Calculated properties

Calculations on a Ga atom (bonded to 4 O; 3.51 Å from the defect) at an O vacancy with one H 2.8 Å away (charge -1; as H on metal; the missing O was bonded to 2 Ga and 1 Zn; the metals nearest to the vacant site are Ga at 1.5 Å, Ga at 1.5 Å, Zn at 2.6 Å, Ga at 3.5 Å and Zn at 3.5 Å) in amorphous Ga-Zn oxide (Ga:Zn = 2:1) with LAK on r2SCAN geometries (remark: such values missed their lab check; a learned potential made the glass; metals trap two of the electrons) yield a ⁷¹Ga quadrupolar coupling constant C_Q of 9.1 MHz.

Calculations on gaseous RhBr(CO)3 (name: bromotricarbonylrhodium) with binary-encounter-Bethe (BEB) theory on Hartree-Fock orbitals with an ωB97M-V threshold (remark: not checked against measurements) yield a total electron-impact ionization cross section at 10 eV of 0.136 Å².